Computed values

fluorite-type germania was studied in PBE+D3(BJ) (remark: doubtful: it includes the strain energy of another functional's geometry), where its energy per atom referenced to the Pccn structure equals 523.1 meV atom⁻¹.
α-quartz SiO2 (space group P3221) was studied in DFT (PBEsol), where its energy per atom referenced to the Pccn structure equals -9.23 meV atom⁻¹.